Calculated properties

a near-interface Si vacancy in SiO2/Si0.75Ge0.25(110) with the Si0.75Ge0.25 strained to match Si (4.5 angstroms inside the Si0.75Ge0.25 from interface 2, at a site with 1 Ge and 3 Si bonds) was studied in HISS (remark: one site in one model; a broken-symmetry spin state; the same calculation in HSE06 missed its lab check), where its spacing of the (q/q−1) and (q+1/q) charge transition levels, U_eff = ε(q/q−1) − ε(q+1/q), at q = 0 equals 0.85 eV.
Within PBEsol, wz-Al0.67Sc0.33N with a cation-site B concentration of 8.33% (zero stress, single Al28Sc16B4N48 SQS, homogeneous polarization switching via the nonpolar h-BN-like phase) is found to have a spontaneous polarisation along c, taken as half the switched charge of 96.5 μC/cm².